First-principles data

| Crystal | Space group | Functional | Energy relative to the composition-weighted average of GaBiS2 and GaSbS2 in their R-3m forms [meV per atom] |
|---|---|---|---|
| Ga2BiSbS4 | P2/m, no. 10 | DFT (r2SCAN) | 2.497 |